First-principles data

* CF3CO on Rh(100): optB88-vdW//rev-vdW-DF2 (remark: the same calculation in rev-vdW-DF2 missed its lab check) formation energy with H2O(g), CH4(g), HF(g) and H2(g) as reference species 3.02 eV